Calculated properties

Q: What does r²SCAN give for SrNiSn (C2/m)?
A: The stiffness coefficient c44 is 26.4 GPa, the stiffness coefficient c55 is 15.3 GPa, the stiffness coefficient c66 is 30.8 GPa, the stiffness coefficient c15 is 10.5 GPa, the stiffness coefficient c25 is 10.9 GPa and the stiffness coefficient c35 is -4.2 GPa.

Q: What does r²SCAN give for CaV2O6·4H2O (P-1)?
A: The stiffness coefficient c44 is 24.7 GPa, the stiffness coefficient c55 is 23.8 GPa, the stiffness coefficient c66 is 12.1 GPa, the stiffness coefficient c14 is -6.4 GPa, the stiffness coefficient c15 is -1.2 GPa and the stiffness coefficient c16 is 0.5 GPa.